H_O (one H on an O site) in amorphous In-Ga-Zn oxide with In:Ga:Zn = 2:1:1, mean over sites, Fermi level at the conduction band minimum, against ½O2 and ½H2 by r2SCAN (remark: a learned potential made the glass; not checked against measurements; some of its traps are shallow in r2SCAN, and may ionise in a larger cell) → E_form, charge state -1 5.14 eV
CH2 adsorbed on the Ru(10-15) surface by RPBE//rev-vdW-DF2 (remark: the same calculation in rev-vdW-DF2 missed its lab check) → ΔE_form (ref. CH4(g) and H2(g)) 0.85 eV
atomic P adsorbed on Mo/N-terminated β-Mo2N(001) by r2SCAN+rVV10//rev-vdW-DF2 (remark: the same calculation in rev-vdW-DF2 missed its lab check) → ΔE_form (ref. PH3(g) and H2(g)) -2.60 eV
O at an interstitial site in a-InGaZnO4, at a site where it rests at charge 0 as a peroxide ion, with O bonded to Ga at 1.91 Å, Ga at 2.08 Å, and O bonded to Zn at 2.00 Å, In at 2.17 Å, Fermi level at the conduction band minimum, against ½O2 by r2SCAN (remark: a learned potential made the glass; not checked against measurements, and a related check on crystals missed; a single hole may be bound too weakly; one site in one model; a lower form of another sort isn't counted) → E_form, charge state -1 0.42 eV
RhCl adsorbed on Al/Rh-terminated RhAl(110) by rev-vdW-DF2 (remark: this method missed its lab check) → formation energy (reference species: Rh(s), HCl(g), H2(g)) -0.15 eV
MoH2 adsorbed on the Mo(111) surface by optB88-vdW//rev-vdW-DF2 (remark: the same calculation in rev-vdW-DF2 missed its lab check) → ΔEf vs. Mo(s) and H2(g) -1.08 eV
F_O in a-Ga2O3, at an O site originally bonded to Ga at 1.81 Å, Ga at 1.89 Å, Ga at 1.90 Å, Fermi level at the conduction band minimum, against ½F2 and ½O2 by HISS (remark: a learned potential made the glass; not checked against measurements; one site in one model; the ion has left its site, so it's more like an interstitial near a neutral vacancy) → E_form, charge state -1 -0.21 eV
SiHBr2 adsorbed on the Si-terminated (10-11) surface of hexagonal MoSi2 by rev-vdW-DF2 (remark: this method missed its lab check; the surface itself rearranges; some starts fell apart, so it may be short-lived) → reaction energy to form it from the gases HBr, SiH4 and H2 -2.52 eV
SiI2N(CH3)2* on Si-terminated Mo3Si(110) by r2SCAN+rVV10//rev-vdW-DF2 (remark: the same calculation in rev-vdW-DF2 missed its lab check; some starts fell apart, so it may be short-lived) → formation energy with respect to gaseous CH4, NH3, SiH4, HI and H2 -2.02 eV
SiCl2SiCl3/TiSi2(021) adsorption system (C49 phase, Si outermost layer, axes ordered a < c < b) by RPBE//rev-vdW-DF2 (remark: the same calculation in rev-vdW-DF2 missed its lab check) → reaction energy to form it from the gases HCl, SiH4 and H2 -3.23 eV
CH3CCHC(CH2)O adsorbed on Sc/Si-terminated ScSi(010) (axes c < a < b) by optB88-vdW//rev-vdW-DF2 (remark: the same calculation in rev-vdW-DF2 missed its lab check) → reaction energy to form it from the gases CH4, H2O and H2 3.42 eV
CH3N(C)CHCH2N(CH2)CH2 on the mixed aluminum/cobalt-terminated CoAl (110) surface by RPBE//rev-vdW-DF2 (remark: the same calculation in rev-vdW-DF2 missed its lab check) → reaction energy to form it from the gases CH4, NH3 and H2 9.27 eV
interstitial H near the interface of SiO2 on Si(111), 1.2 Å into the amorphous SiO2 from interface 2, bonded to 1 O at charge +1, bonded to 1 Si at charge -1, Fermi level at the VBM of Si, against H2 molecules by r2SCAN (remark: one site in one model; not checked against measurements) → E_form(q = +1) 0.85 eV, E_form(q = 0) 1.22 eV, E_form(q = -1) 1.73 eV
Ni-site vacancy in a-Ni60Nb40, mean over sites by r2SCAN (remark: not checked against measurements; a learned potential made the glass; only 2 sites gave a value; sites were chosen for an easy hop of the host's atom) → E_vac^f (reference: elemental bulk Ni) 1.73 eV
one added water molecule (whole or as two hydroxyls) in amorphous In-Ga oxide (In:Ga = 1:5), at a site beside a void where it rests at charge 0 as two hydroxyls, with O bonded to Ga at 1.89 Å, In at 2.20 Å, Ga at 2.26 Å, and O bonded to Ga at 1.93 Å, Ga at 1.94 Å, Fermi level at the conduction band minimum, against water vapour by HSE06 (remark: a learned potential made the glass; not checked against measurements, and a related check on crystals missed; without dispersion; one site in one model) → E_form, charge state 0 -0.80 eV
CH3CO adsorbed on the Rh(211) surface by r2SCAN+rVV10//rev-vdW-DF2 (remark: the same calculation in rev-vdW-DF2 missed its lab check; the slab's lower magnetic state isn't used) → reaction energy to form it from the gases CH4, H2O and H2 1.35 eV
nitrogen substituting for oxygen in amorphous indium gallium zinc oxide (In:Ga:Zn = 1:4:1), at an O site originally bonded to Ga at 1.81 Å, Ga at 1.91 Å, In at 2.12 Å, Fermi level at the conduction band minimum, against ½N2 and ½O2 by HSE06 (remark: a learned potential made the glass; not checked against measurements, and a related check on crystals missed; one site in one model) → E_form, charge state +1 5.59 eV, E_form, charge state -1 3.46 eV
AlH3Br* on Al-terminated Al3Ti(110) by RPBE//rev-vdW-DF2 (remark: the same calculation in rev-vdW-DF2 missed its lab check; some starts fell apart, so it may be short-lived) → formation energy (reference species: Al(s), HBr(g), H2(g)) -1.53 eV
CHCHCH on the mixed hafnium/nitrogen-terminated HfN (100) surface by r2SCAN+rVV10//rev-vdW-DF2 (remark: the same calculation in rev-vdW-DF2 missed its lab check; the program warned about an electronic state) → ΔE_form (ref. CH4(g) and H2(g)) 3.18 eV
CH2C* on Si-terminated NbSi2(10-12) by r2SCAN+rVV10//rev-vdW-DF2 (remark: the same calculation in rev-vdW-DF2 missed its lab check) → ΔE_form (ref. CH4(g) and H2(g)) 2.09 eV
interstitial fluorine in amorphous indium gallium zinc oxide (In:Ga:Zn = 1:3:2), at a site where it rests at charge -1 as a fluoride ion, with F bonded to In at 2.12 Å, Zn at 2.35 Å, In at 2.39 Å, Fermi level at the conduction band minimum, against ½F2 by HSE06 (remark: a learned potential made the glass; not checked against measurements; one site in one model) → E_form, charge state -1 -3.43 eV
O vacancy near the o-Hf0.5Zr0.5O2(100)/a-SiO2 interface, 3.0 Å into the orthorhombic Hf0.5Zr0.5O2 from interface 1, at a site bonded to 2 Hf + 2 Zr, Fermi level at the VBM of orthorhombic Hf0.5Zr0.5O2, against O2 molecules by HISS (remark: one site in one model; a nearby site is lower; a lower state of another sort isn't counted; not checked against measurements) → E_form(q = +2) -2.91 eV
IrCl on the mixed aluminum/iridium-terminated IrAl (110) surface by optB88-vdW//rev-vdW-DF2 (remark: the same calculation in rev-vdW-DF2 missed its lab check) → formation energy (reference species: Ir(s), HCl(g), H2(g)) -0.04 eV
CH2CHCH on the mixed nitrogen/titanium-terminated TiN (100) surface by RPBE//rev-vdW-DF2 (remark: the same calculation in rev-vdW-DF2 missed its lab check) → ΔE_form (ref. CH4(g) and H2(g)) 4.73 eV
SiClI adsorbed on Si-terminated tetragonal WSi2(112) by r2SCAN+rVV10//rev-vdW-DF2 (remark: the same calculation in rev-vdW-DF2 missed its lab check) → formation energy with HCl(g), SiH4(g), HI(g) and H2(g) as reference species -2.60 eV
N vacancy near the interface of SiO2 on Si3N4, 6.2 Å into the amorphous Si3N4 from interface 2, at a site bonded to 3 Si, Fermi level at the VBM of amorphous Si3N4, against N2 molecules by r2SCAN (remark: one site in one model; not checked against measurements) → E_form(q = +2) 3.16 eV, E_form(q = 0) 3.99 eV, E_form(q = -1) 6.18 eV, E_form(q = -2) 8.64 eV, E_form(q = -3) 11.27 eV
substitutional fluorine impurity (F_O) in an amorphous oxide of In and Ga in the atomic ratio 2:1, at an O site originally bonded to Ga at 1.84 Å, In at 2.11 Å, In at 2.20 Å, Fermi level at the conduction band minimum, against ½F2 and ½O2 by HSE06 (remark: a learned potential made the glass; not checked against measurements; one site in one model) → E_form, charge state +1 -0.96 eV, E_form, charge state -1 0.99 eV
CH2CH* on NiSi(010) (Ni/Si termination, cell with b < a < c) by r2SCAN+rVV10//rev-vdW-DF2 (remark: the same calculation in rev-vdW-DF2 missed its lab check) → ΔE_form (ref. CH4(g) and H2(g)) 1.32 eV
hydrogen interstitial near the heterointerface of an amorphous Al2O3 film on amorphous In3GaZn2O8, 0.5 Å into the amorphous In3GaZn2O8 from interface 1, bonded to 1 O at charge +1, bonded to 1 In + 1 Zn at charge -1, Fermi level at the VBM of amorphous In3GaZn2O8, against H2 molecules by r2SCAN (remark: one site in one model; its depth differs with its charge; not checked against measurements) → E_form(q = +1) -1.84 eV
substitutional nitrogen impurity (N_O) in an amorphous oxide of Ga and Zn in the atomic ratio 1:5, at an O site originally bonded to Ga at 1.87 Å, Zn at 2.02 Å, Zn at 2.03 Å, Zn at 2.12 Å, Fermi level at the conduction band minimum, against ½N2 and ½O2 by DD-PBE0 (remark: a learned potential made the glass; not checked against measurements, and a related check on crystals missed; a single hole may be bound too weakly; one site in one model) → E_form, charge state 0 4.80 eV
CH3NHCH adsorbed on the Cu(111) surface by r2SCAN+rVV10//rev-vdW-DF2 (remark: the same calculation in rev-vdW-DF2 missed its lab check) → reaction energy to form it from the gases CH4, NH3 and H2 2.89 eV
substitutional nitrogen impurity (N_O) in an amorphous oxide of In and Zn in the atomic ratio 1:1, at an O site originally bonded to In at 2.08 Å, In at 2.09 Å, In at 2.26 Å, In at 2.33 Å, Fermi level at the conduction band minimum, against ½N2 and ½O2 by HSE06 (remark: a learned potential made the glass; not checked against measurements, and a related check on crystals missed; a single hole may be bound too weakly; one site in one model) → E_form, charge state 0 5.19 eV